Calculated properties

PBEsol on HSE06 geometries run on quartz (SiO2) (P3221), Zn_Si, -1 charge state, S = 1/2, symmetry close to C2 finished: total spin-up minus spin-down population of the O atoms = 0.83 electrons, total spin-up minus spin-down population of the Si atoms = 0.01 electrons, total spin-up minus spin-down population of the Zn atoms = 0.16 electrons
DD-PBE0 on HSE06 geometries run on antiferrodistortive TiSrO3, V_Sr, -1 charge state, S = 1/2, symmetry close to C1 (remark: this charge is never the stable one; some of the distortion may be the host's own) finished: total spin-up minus spin-down population of the O atoms = 1.07 electrons, total spin-up minus spin-down population of the Sr atoms = -0.01 electrons, total spin-up minus spin-down population of the Ti atoms = -0.06 electrons